Calculated properties

formula, case, functional, remark, quadrupole coupling eQVzz/h of ¹⁰¹Ru [MHz]
monoclinic zirconia, "substitutional Ru on the Zr site (Ru_Zr), charge +1, spin 3/2, about C1 symmetry, nucleus: Ru with 6 O at 1.87 to 2.06 Å, part of the defect and with the most spin", r²SCAN on HSE06 geometries, not checked against measurements, 55.6